Compound, Space group, Theory, Result
Zn2CoWO6, "R3, #146", r2SCAN+U, first-neighbor distance r(W–O) 1.86 Å; first-neighbor distance r(Zn–O) 1.91 Å; first-neighbor distance r(Co–O) 2.05 Å
LiMn3(HSeO3)6(SeO3)2, R-3, r2SCAN+U, first-neighbor distance r(H–O) 1.00 Å; first-neighbor distance r(Se–O) 1.67 Å; first-neighbor distance r(Mn–O) 1.91 Å; first-neighbor distance r(Li–O) 2.15 Å
C8H8Ag2CoN6O11, P-1, r2SCAN+rVV10, electron effective mass along [100] 36 m_e
RbPdH, "Cmcm, #63", HSE06, calculated bandgap energy 1.79 eV
BaMg2PdAl, "P4/mmm, #123", r2SCAN, barium site moment 0.18 Bohr magnetons; palladium site moment 0.10 Bohr magnetons
EuSeO3, "Pnma, #62", r2SCAN, hole eff. mass (b direction) 18 m_e
Mn3O2(BO3), "P2/m, #10", HSE06, max abs(m) in Mn atomic spheres 4.23 Bohr magnetons
AgHgRhF6, "P-31c, #163", r2SCAN, energy separation ΔE to the next valence band 0.00 eV
KLiU2S5, "I4/mcm, #140", r2SCAN, average atomic basin volume of potassium from Bader analysis 21.0 Å3; average atomic basin volume of lithium from Bader analysis 3.5 Å3; average atomic basin volume of uranium from Bader analysis 18.9 Å3; average atomic basin volume of sulfur from Bader analysis 28.5 Å3
full-Heusler Ru2HfAl, -, r2SCAN, imaginary dielectric function ε_2 (interband only) at 3 eV 8.2; imaginary dielectric function ε_2 (interband only) at 5 eV 15
CaPdSi, Imm2, HSE06, calculated bandgap energy 0.00 eV
Y2Fe5Al5, Pmmm, r2SCAN, density of states at the Fermi energy 0.53 per eV per atom
ZnIn2VO6, "P1, #1", r2SCAN+U, saturation magnetization 0.10 T
AgAuF6, "R-3, #148", HSE06, calculated bandgap energy 1.38 eV
UPdGa, "P-62m, #189", r2SCAN, orbital-resolved DOS at E_F for U 6d (eV⁻¹ per U atom) 0.45; orbital-resolved DOS at E_F for U 5f (eV⁻¹ per U atom) 1.90; orbital-resolved DOS at E_F for Pd 4d (eV⁻¹ per Pd atom) 0.17; orbital-resolved DOS at E_F for Ga 4s (eV⁻¹ per Ga atom) 0.024; orbital-resolved DOS at E_F for Ga 4p (eV⁻¹ per Ga atom) 0.32
Ba3Zn2Sn7, "Cmmm, #65", r2SCAN, unscreened free-electron (Drude) plasma energy 3.35 eV; minimum unscreened plasma energy over polarizations 2.31 eV; energy of the lowest plasmon mode 11.36 eV; plasmonic figure of merit −ε′/ε″ at 633 nm 0.35; solar absorptance α_s (opaque) 36 %; light transmittance τ_v of a 10 nm layer 26 %
NbMn4Fe, F-43m, r2SCAN, imaginary dielectric function ε_2 (interband only) at 0.5 eV 87; imaginary dielectric function ε_2 (interband only) at 0.75 eV 55; imaginary dielectric function ε_2 (interband only) at 1 eV 53; imaginary dielectric function ε_2 (interband only) at 1.25 eV 50; imaginary dielectric function ε_2 (interband only) at 1.5 eV 42; imaginary dielectric function ε_2 (interband only) at 2 eV 33
Sc3NiPd2, "P4/mmm, #123", r2SCAN, average interband ε₂ between 800 and 2500 nm 13
Na2H4Te2O7, "P-1, #2", r2SCAN, Pugh's ratio B/G 1.44; longitudinal speed of sound 3.47 km s⁻¹; sound velocity v_T (shear mode) 2.09 km s⁻¹; v_m 2.31 km s⁻¹; characteristic Debye temperature Θ 292 K; lower limit of lattice thermal conductivity 0.77 W/mK
CdV2O6, Pbcn, r2SCAN, electric field gradient (EFG) V_zz at cadmium nuclei -4.28 ×10²¹ V/m²; asymmetry parameter η of the Cd EFG tensor 0.62; electric field gradient (EFG) V_zz at vanadium nuclei 4.67 ×10²¹ V/m²; asymmetry parameter η of the V EFG tensor 0.38; absolute value of the nuclear quadrupole coupling constant of vanadium 5.87 MHz; V NQR frequency ν_NQR (highest line) 1.24 MHz
NaTaTeO6, P-31c, r2SCAN, number of electrons in occupied 2p states per O atom 4.9; occupied O 2p band center relative to the valence band maximum -1.90 eV
Sc4PtIn3, P4/mmm, r2SCAN, elastic modulus c11 112 GPa; elastic modulus c12 65.0 GPa; elastic modulus c13 65.3 GPa; elastic modulus c33 105 GPa; elastic modulus c44 57.3 GPa; elastic modulus c66 49.5 GPa
Y3ZnN, Pnma, r2SCAN, calculated bandgap energy 0.00 eV
TaRuSi, "P-62m, #189", r2SCAN, ρ × λ (worst axis) 25.6 ×10⁻¹⁶ Ω m²
Zr5Ge2, "C2/c, #15", r2SCAN, average Bader charge of Zr 0.82 e; average Bader charge of Ge -2.05 e
Pt3GaSi2, "P21/m, #11", r2SCAN, L* value 76; a* value 1; b* coordinate in CIELAB colour space 2; colour coordinate C* (CIELAB) 2
ordered Ta0.2Nb0.8Ir, "P4/mmm, #123", r2SCAN, ρ × λ (worst axis) 8.17 ×10⁻¹⁶ Ω m²
NbSe2Br2, "P-1, #2", r2SCAN+rVV10, calculated bandgap energy 1.18 eV
MnNi4Sn, "C2/m, #12", r2SCAN, electric field gradient (EFG) V_zz at manganese nuclei 2.50 ×10²¹ V/m²; asymmetry parameter η of the Mn EFG tensor 0.75; absolute value of the nuclear quadrupole coupling constant of manganese 20.0 MHz; Mn NQR frequency ν_NQR (highest line) 5.50 MHz; electric field gradient (EFG) V_zz at tin nuclei 4.98 ×10²¹ V/m²; asymmetry parameter η of the Sn EFG tensor 0.98
RbMnSnBr5, "C2/c, #15", r2SCAN+U+rVV10, calculated bandgap energy 2.74 eV
LaCuZn2, Cmcm, r2SCAN, number of electrons in occupied 3d states per Zn atom 9.9; occupied Zn 3d band centre relative to E_F -7.42 eV
Mg2PtIrO8, "Cmmm, #65", r2SCAN, Pugh's ratio B/G 2.17; longitudinal speed of sound 5.98 km s⁻¹; sound velocity v_T (shear mode) 3.20 km s⁻¹; v_m 3.57 km s⁻¹; characteristic Debye temperature Θ 479 K; lower limit of lattice thermal conductivity 1.4 W/mK